Q: What does r2SCAN+rVV10 give for the (110) face of In₄AsP₃ [P-43m, no. 215] (top layer In₂P₂, then In₂AsP, from the bulk band edges)?
A: The conduction band minimum below the vacuum level is 4.51 eV.

Task: estimate the r2SCAN meta-GGA result for the (001) face of SrYCuSe₂S [Cmcm, no. 63] (top layer a half-occupied layer of SrCuS, then Se).
Answer: outward displacement of the outermost Sr atoms relative to the slab centre -0.58 Å, outward displacement of the outermost S atoms relative to the slab centre 0.02 Å and outward displacement of the outermost Cu atoms relative to the slab centre -0.29 Å

Q: What does r2SCAN+rVV10 with HSE06 band edges give for C₁₃H₂₀N₂O (prilocaine) [P-1, no. 2]?
A: The p-type Fermi-level pinning energy relative to the valence band maximum is 0.87 eV and the E_C − E_F at the n-type dopability limit is 1.88 eV.

Task: estimate the r2SCAN with HSE06 band edges result for a missing Nb atom (v_Nb) in BaNb₂O₄ [Pbcm, no. 57] (4d (0.15, 0.75, 0.25), growth limit minimizing the defect's ΔH_f).
Answer: formation energy at the VBM for charge state -3 5.97 eV

Q: What does r2SCAN with HSE06 band edges give for a H interstitial (Hᵢ) in Ag₂BeGeSe₄ [I-4, no. 82]?
A: The E(+1/-1) - E_VBM is 1.20 eV and the E_CBM - E(+1/-1) is 0.49 eV.

Task: estimate the r2SCAN meta-GGA result for a neutral missing Si atom (v_Si) in Sr₃Ga₃SbSi₂O₁₄ [P321, no. 150] (silicon chemical potential at its upper limit).
Answer: defect formation energy 12.89 eV

Q: What does r2SCAN meta-GGA give for the (111) face of Heusler LuPd₂In (top layer a half-occupied layer of In, then Pd)?
A: The average surface stress (f_xx + f_yy)/2 (positive in tension) is 0.7 N/m.

Q: What does HSE06 hybrid DFT give for the (112) face of mixed-valence perovskite CsAuI₃ (top layer I, then I and Cs₂Au₂I₂, from the bulk band edges)?
A: The ionization potential is 6.17 eV.